Q: What does PBEsol give for antipolar Pbca-HfO2 with 6.25% of the host cations replaced by titanium (clamped to the polar phase's (001) plane at -3% biaxial strain, in its own lowest orientation, one quasi-random Hf30Ti2O64 cell) (remark: not checked against measurements)?
A: The shortest axis of the pseudocubic unit cell is 4.849 angstrom, the median of the three pseudocubic lattice parameters is 5.062 angstrom and the largest pseudocubic lattice parameter is 5.243 angstrom.

Task: estimate the r2SCAN result for t-phase Hf0.25Zr0.75O2 (P42/nmc) with 12.5% Y (cation-site basis) and 3.12% compensating O vacancies (O-site basis) (stress-free, one quasi-random Zr21Hf7Y4O62 cell) (remark: not checked against measurements; the tetragonal cell is distorted, and is tetragonal only on average).
Answer: shortest axis of the pseudocubic unit cell 5.134 angstrom, median of the three pseudocubic lattice parameters 5.136 angstrom and largest pseudocubic lattice parameter 5.167 angstrom

Q: What does r2SCAN+rVV10 give for antipolar o-ZrO2 (Pbca) containing 6.25% Gd and 3.12% Ge on a cation basis plus compensating V_O on 1.56% of the O sublattice (stress-free, one quasi-random Zr29Gd2GeO63 cell) (remark: not checked against measurements)?
A: The shortest axis of the pseudocubic unit cell is 5.060 angstrom, the median of the three pseudocubic lattice parameters is 5.086 angstrom and the largest pseudocubic lattice parameter is 5.268 angstrom.

Task: estimate the r2SCAN+rVV10 result for Hf0.5Zr0.5O2:Fe (18.8 cat%) in the monoclinic P21/c phase with compensating V_O on 4.69% of sites (stress-free, one quasi-random Hf13Zr13Fe6O61 cell) (remark: not checked against measurements; an electronic state is unsure).
Answer: shortest axis of the pseudocubic unit cell 5.109 angstrom, median of the three pseudocubic lattice parameters 5.132 angstrom and largest pseudocubic lattice parameter 5.276 angstrom

Q: What does LDA give for barium and tantalum co-doped Hf0.5Zr0.5O2, monoclinic P21/c polymorph, 6.25% and 12.5% of cation sites respectively (stress-free, one quasi-random Hf13Zr13Ta4Ba2O64 cell) (remark: not checked against measurements)?
A: The shortest axis of the pseudocubic unit cell is 5.113 angstrom, the median of the three pseudocubic lattice parameters is 5.176 angstrom and the largest pseudocubic lattice parameter is 5.247 angstrom.

Q: What does r2SCAN give for V-doped t-HfO2 (P42/nmc) with 12.5% of cation sites substituted and 3.12% of cation sites vacant for charge compensation (stress-free, one quasi-random Hf27V4O64 cell) (remark: not checked against measurements; the tetragonal cell is distorted, and is tetragonal only on average)?
A: The shortest axis of the pseudocubic unit cell is 5.039 angstrom, the median of the three pseudocubic lattice parameters is 5.049 angstrom and the largest pseudocubic lattice parameter is 5.254 angstrom.

Task: estimate the r2SCAN result for monoclinic (P21/c) ZrO2 with Ce on 3.12% of the cation sites (stress-free, one quasi-random Zr31CeO64 cell).
Answer: shortest axis of the pseudocubic unit cell 5.168 angstrom, median of the three pseudocubic lattice parameters 5.234 angstrom and largest pseudocubic lattice parameter 5.344 angstrom

Q: What does LDA give for m-HfO2 (space group P21/c) with substitutional Al at 6.25% and Sc at 6.25% of cation sites plus charge-compensating vacancies at 3.12% of O sites (stress-free, one quasi-random Hf28Al2Sc2O62 cell) (remark: not checked against measurements)?
A: The shortest axis of the pseudocubic unit cell is 5.057 angstrom, the median of the three pseudocubic lattice parameters is 5.100 angstrom and the largest pseudocubic lattice parameter is 5.194 angstrom.

Task: estimate the r2SCAN+rVV10 result for antipolar orthorhombic (Pbca) Hf0.5Zr0.5O2 with Si on 6.25% of the cation sites (stress-free, one quasi-random Hf15Zr15Si2O64 cell) (remark: not checked against measurements).
Answer: shortest axis of the pseudocubic unit cell 4.995 angstrom, median of the three pseudocubic lattice parameters 5.062 angstrom and largest pseudocubic lattice parameter 5.198 angstrom

Task: estimate the PBEsol result for antipolar orthorhombic (Pbca) HfO2 with Al on 12.5% of the cation sites and compensating vacancies on 3.12% of the O sites, with the dopants filling adjacent cation planes in turn, normal to the polar phase's a axis (stress-free, Hf28Al4O62 cell) (remark: not checked against measurements).
Answer: shortest axis of the pseudocubic unit cell 4.976 angstrom, median of the three pseudocubic lattice parameters 4.996 angstrom and largest pseudocubic lattice parameter 5.176 angstrom

Q: What does r2SCAN+rVV10 give for antipolar orthorhombic (Pbca) HfO2 with Ca on 3.12% of the cation sites and compensating vacancies on 1.56% of the O sites (clamped to the polar phase's (111) plane at +1% biaxial strain, in its own lowest orientation, one quasi-random Hf31CaO63 cell) (remark: not checked against measurements)?
A: The shortest axis of the pseudocubic unit cell is 5.031 angstrom, the median of the three pseudocubic lattice parameters is 5.085 angstrom and the largest pseudocubic lattice parameter is 5.255 angstrom.

Q: What does r2SCAN+rVV10 give for yttrium and tantalum co-doped Hf0.5Zr0.5O2, monoclinic P21/c polymorph, 3.12% and 3.12% of cation sites respectively (stress-free, one quasi-random Hf15Zr15YTaO64 cell) (remark: not checked against measurements)?
A: The shortest axis of the pseudocubic unit cell is 5.113 angstrom, the median of the three pseudocubic lattice parameters is 5.212 angstrom and the largest pseudocubic lattice parameter is 5.273 angstrom.

Task: estimate the LDA result for tetragonal (P42/nmc) Hf0.5Zr0.5O2 with Al on 6.25% of the cation sites, Ce on 3.12% of the cation sites and compensating vacancies on 1.56% of the O sites (stress-free, one quasi-random Zr15Hf14Al2CeO63 cell) (remark: not checked against measurements; the tetragonal cell is distorted, and is tetragonal only on average).
Answer: shortest axis of the pseudocubic unit cell 5.021 angstrom, median of the three pseudocubic lattice parameters 5.039 angstrom and largest pseudocubic lattice parameter 5.130 angstrom

Task: estimate the PBEsol result for ZrO2 (Pca2₁) doped with Ge at 6.25% of the cation sublattice (clamped to the polar phase's (001) plane at +1% biaxial strain, in its own lowest orientation, one quasi-random Zr30Ge2O64 cell) (remark: not checked against measurements).
Answer: shortest axis of the pseudocubic unit cell 5.007 angstrom, median of the three pseudocubic lattice parameters 5.083 angstrom and largest pseudocubic lattice parameter 5.332 angstrom

Q: What does PBEsol give for indium and tantalum co-doped HfO2, monoclinic P21/c polymorph, 3.12% and 3.12% of cation sites respectively (stress-free, one quasi-random Hf30InTaO64 cell) (remark: not checked against measurements)?
A: The shortest axis of the pseudocubic unit cell is 5.097 angstrom, the median of the three pseudocubic lattice parameters is 5.174 angstrom and the largest pseudocubic lattice parameter is 5.273 angstrom.

Q: What does PBEsol give for tetragonal Hf0.5Zr0.5O2 (P42/nmc) (clamped to the polar phase's (011) plane at -2% biaxial strain, in its own lowest orientation, one quasi-random Hf16Zr16O64 cell) (remark: not checked against measurements)?
A: The shortest axis of the pseudocubic unit cell is 5.040 angstrom, the median of the three pseudocubic lattice parameters is 5.040 angstrom and the largest pseudocubic lattice parameter is 5.137 angstrom.

Q: What does PBEsol give for (La, Nb)-codoped t-ZrO2 (P42/nmc) with dopants on 6.25% and 6.25% of cation sites, respectively (clamped to the polar phase's (001) plane at 0% biaxial strain, in its own lowest orientation, one quasi-random Zr28La2Nb2O64 cell) (remark: not checked against measurements)?
A: The shortest axis of the pseudocubic unit cell is 5.086 angstrom, the median of the three pseudocubic lattice parameters is 5.103 angstrom and the largest pseudocubic lattice parameter is 5.278 angstrom.

Q: What does r2SCAN give for ZrO2:Y (6.25 cat%) in the monoclinic P21/c phase with compensating V_O on 1.56% of sites (clamped to the polar phase's (001) plane at -2% biaxial strain, in its own lowest orientation, one quasi-random Zr30Y2O63 cell) (remark: not checked against measurements)?
A: The shortest axis of the pseudocubic unit cell is 4.986 angstrom, the median of the three pseudocubic lattice parameters is 5.190 angstrom and the largest pseudocubic lattice parameter is 5.430 angstrom.

Q: What does r2SCAN give for (Al, Ta)-codoped t-ZrO2 (P42/nmc) with dopants on 6.25% and 6.25% of cation sites, respectively (stress-free, one quasi-random Zr28Al2Ta2O64 cell) (remark: not checked against measurements)?
A: The shortest axis of the pseudocubic unit cell is 5.067 angstrom, the median of the three pseudocubic lattice parameters is 5.076 angstrom and the largest pseudocubic lattice parameter is 5.268 angstrom.

Q: What does PBEsol give for (La, F)-codoped Pbcn HfO2 with 12.5% of the cations replaced by La and 6.25% of the anions by F (stress-free, one quasi-random Hf28La4O60F4 cell) (remark: not checked against measurements)?
A: The shortest axis of the pseudocubic unit cell is 5.006 angstrom, the median of the three pseudocubic lattice parameters is 5.251 angstrom and the largest pseudocubic lattice parameter is 5.700 angstrom.

Q: What does r2SCAN+rVV10 give for antipolar orthorhombic (Pbca) Hf0.5Zr0.5O2 with Sr on 6.25% of the cation sites and compensating vacancies on 3.12% of the O sites (stress-free, one quasi-random Hf15Zr15Sr2O62 cell) (remark: not checked against measurements)?
A: The shortest axis of the pseudocubic unit cell is 5.015 angstrom, the median of the three pseudocubic lattice parameters is 5.115 angstrom and the largest pseudocubic lattice parameter is 5.268 angstrom.

Task: estimate the r2SCAN+rVV10 result for P42/nmc tetragonal HfO2 containing 6.25% silicon on the metal sites (clamped to the polar phase's (001) plane at +1% biaxial strain, in its own lowest orientation, one quasi-random Hf30Si2O64 cell) (remark: not checked against measurements; the tetragonal cell is distorted, and is tetragonal only on average).
Answer: shortest axis of the pseudocubic unit cell 5.010 angstrom, median of the three pseudocubic lattice parameters 5.037 angstrom and largest pseudocubic lattice parameter 5.323 angstrom

Task: estimate the r2SCAN result for tetragonal (P42/nmc) ZrO2 with Ce on 12.5% of the cation sites (clamped to the polar phase's (001) plane at -2% biaxial strain, in its own lowest orientation, one quasi-random Zr28Ce4O64 cell) (remark: not checked against measurements).
Answer: shortest axis of the pseudocubic unit cell 5.021 angstrom, median of the three pseudocubic lattice parameters 5.217 angstrom and largest pseudocubic lattice parameter 5.277 angstrom

Task: estimate the r2SCAN result for HfO2:La (6.25 cat%) in the monoclinic P21/c phase with compensating V_O on 1.56% of sites (clamped to the polar phase's (111) plane at +2% biaxial strain, in its own lowest orientation, one quasi-random Hf30La2O63 cell) (remark: not checked against measurements).
Answer: shortest axis of the pseudocubic unit cell 4.989 angstrom, median of the three pseudocubic lattice parameters 5.156 angstrom and largest pseudocubic lattice parameter 5.332 angstrom

Task: estimate the LDA result for (Al, W)-codoped t-ZrO2 (P42/nmc) with dopants on 12.5% and 6.25% of cation sites, respectively (stress-free, one quasi-random Zr26Al4W2O64 cell) (remark: not checked against measurements; the tetragonal cell is distorted, and is tetragonal only on average).
Answer: shortest axis of the pseudocubic unit cell 4.995 angstrom, median of the three pseudocubic lattice parameters 5.006 angstrom and largest pseudocubic lattice parameter 5.145 angstrom

Task: estimate the LDA result for ZrO2:Ca (3.12 cat%) in the monoclinic P21/c phase with compensating V_O on 1.56% of sites (clamped to the polar phase's (001) plane at -1% biaxial strain, in its own lowest orientation, one quasi-random Zr31CaO63 cell) (remark: not checked against measurements).
Answer: shortest axis of the pseudocubic unit cell 4.970 angstrom, median of the three pseudocubic lattice parameters 5.162 angstrom and largest pseudocubic lattice parameter 5.293 angstrom

Task: estimate the PBEsol result for Hf0.5Zr0.5O2:Al (6.25 cat%) in the monoclinic P21/c phase with compensating V_O on 1.56% of sites (clamped to the polar phase's (111) plane at +2% biaxial strain, in its own lowest orientation, one quasi-random Hf15Zr15Al2O63 cell) (remark: not checked against measurements).
Answer: shortest axis of the pseudocubic unit cell 4.940 angstrom, median of the three pseudocubic lattice parameters 5.103 angstrom and largest pseudocubic lattice parameter 5.277 angstrom

Task: estimate the LDA result for antipolar orthorhombic (Pbca) Hf0.5Zr0.5O2 with Ti on 6.25% of the cation sites (stress-free, one quasi-random Hf15Zr15Ti2O64 cell) (remark: not checked against measurements).
Answer: shortest axis of the pseudocubic unit cell 4.947 angstrom, median of the three pseudocubic lattice parameters 5.000 angstrom and largest pseudocubic lattice parameter 5.177 angstrom

Q: What does PBEsol give for polar Pca2₁ ZrO2 containing Sr on 3.12% of cation sites together with compensating O-site vacancies on 1.56% of O sites (clamped to the polar phase's (001) plane at +2% biaxial strain, in its own lowest orientation, one quasi-random Zr31SrO63 cell) (remark: not checked against measurements)?
A: The shortest axis of the pseudocubic unit cell is 4.997 angstrom, the median of the three pseudocubic lattice parameters is 5.157 angstrom and the largest pseudocubic lattice parameter is 5.372 angstrom.

Task: estimate the PBEsol result for tetragonal (P42/nmc) HfO2 with Pb on 3.12% of the cation sites and compensating vacancies on 1.56% of the O sites (stress-free, one quasi-random Hf31PbO63 cell) (remark: not checked against measurements; the tetragonal cell is distorted, and is tetragonal only on average).
Answer: shortest axis of the pseudocubic unit cell 5.076 angstrom, median of the three pseudocubic lattice parameters 5.088 angstrom and largest pseudocubic lattice parameter 5.145 angstrom

Q: What does r2SCAN give for monoclinic (P21/c) ZrO2 with Lu on 3.12% of the cation sites and Nb on 3.12% of the cation sites (stress-free, one quasi-random Zr30LuNbO64 cell) (remark: not checked against measurements)?
A: The shortest axis of the pseudocubic unit cell is 5.153 angstrom, the median of the three pseudocubic lattice parameters is 5.224 angstrom and the largest pseudocubic lattice parameter is 5.330 angstrom.

Q: What does r2SCAN give for m-ZrO2 (space group P21/c) with substitutional Al at 3.12% and Gd at 3.12% of cation sites plus charge-compensating vacancies at 1.56% of O sites (stress-free, one quasi-random Zr30AlGdO63 cell) (remark: not checked against measurements)?
A: The shortest axis of the pseudocubic unit cell is 5.164 angstrom, the median of the three pseudocubic lattice parameters is 5.224 angstrom and the largest pseudocubic lattice parameter is 5.313 angstrom.